Computed values

K2BH4 in P21/m by DFT (r2SCAN) (remark: the crystal is unstable) → reaction energy for H2 evolution 1.09 eV per molecule
ordered Sr0.5Ca0.5H2 in No. 62 by DFT (r2SCAN) (remark: the crystal is unstable) → reaction energy for H2 evolution 1.92 eV per molecule
ZnK2H4 in No. 62 by DFT (r2SCAN) → reaction energy for H2 evolution 1.00 eV per molecule, first-step weight loss due to H2 release 0.49 %
Nb3H2 in No. 12 by DFT (r2SCAN) (remark: the crystal is unstable) → reaction energy for H2 evolution 1.15 eV per molecule
MgLiH3 in No. 161 by r2SCAN+rVV10 (remark: the crystal is unstable) → reaction energy for H2 evolution 0.78 eV per molecule
Sr2MgH6 in P-3m1 by r2SCAN+rVV10 → reaction energy for H2 evolution 0.98 eV per molecule
PdNa2H4 in No. 139, species: H2, start: crystal by r2SCANh → reaction energy for H2 evolution 0.64 eV per molecule, first-step weight loss due to H2 release 1.29 %
Mg7Sr6H26 in No. 12 by DFT (r2SCAN) (remark: the crystal is unstable) → reaction energy for H2 evolution 0.69 eV per molecule